DFT results

PBEsol ΔSCF on r2SCAN+rVV10 geometries run on β-Si3N4(0001) (6.0 NH2/nm², 6.0 NH/nm²), surface N atom (bonded to 2 H and Si, and to Ru of the adsorbate; donating an H bond to N; 0.1 Å above the adsorbate-free surface's top heavy atom) beside the adsorbed product of the step Ru(dmbd)(CO)3 → Ru(dmbd)(CO)2* + CO (dmbd = 2,3-dimethylbutadiene), surface concentration Γ = 0.67 nm⁻² (remark: its lab check passed, but had no case like this; the product may have lower forms) finished: N 1s XPS binding energy referred to the vacuum level of the surface before adsorption and calibrated to a single measured peak = 402.57 eV, E_B(N 1s) − E_B(substrate N 1s) = 2.02 eV